Q: What does LDA give for ordered Hf₂Zr₀.₅Ti₀.₅Sn (No. 139)?
A: The theoretical energy band gap is 0.0 eV.

Q: What does r2SCAN give for BiLaNa₂S₂Te₂ (No. 10)?
A: The average distance from Te to its 6 nearest neighbors is 3.107 Å and the average distance from S to its 6 nearest neighbors is 3.120 Å.